Formula	Space group	Functional	ΔE$_{mix}$ vs. Cmcm Cs$_{2}$ZnSi and Cmcm Cs$_{2}$ZnSn [meV/atom]
orthorhombic Cs$_{4}$Zn$_{2}$SnSi	Amm2	SCAN	-2.688